DFT results

β-antimony dioxide by r2SCAN => distance to the next valence band 0.37 eV